DFT results

## n = 2 Ruddlesden–Popper Sr3Ti2O7(110)
r²SCAN results
surface energy σ: 1.08 J/m2

## Ta3BeB5(10-11) [P-62m]
r²SCAN results
surface energy σ: 2.92 J/m2

## MgNi3Cu2(20-25) [R3m]
r²SCAN results
surface energy σ: 1.81 J/m2

## SrLaAlGeO6(100) [P4/nmm]
r²SCAN results
surface energy σ: 1.48 J/m2

## KBaScMoO6(10-10) [P6_3mc]
r²SCAN results
surface energy σ: 0.55 J/m2

## Th2Pd6B [Fm-3m], (100) surface
r²SCAN results
surface energy σ: 1.15 J/m2

## LiNi3Sn2(100) [Pnnm], no spin
r²SCAN results
surface energy σ: 0.98 J/m2

## KNaB2Te2O10(210) [Pna2_1]
r²SCAN results
surface energy σ: 1.05 J/m2

## AlPa2TaN6 [P21/c], (010) surface
r²SCAN results
surface energy σ: 1.47 J/m2

## Ti9C4O2(10-11) [P-3c1]
r²SCAN results
surface energy σ: 2.39 J/m2

## Mo3NiSi4(11-20) [R3], no spin
r²SCAN results
surface energy σ: 2.03 J/m2

## CsZn4Ga5Te3Se9(100) [P1]
r2SCAN+rVV10 results
surface energy σ: 0.56 J/m2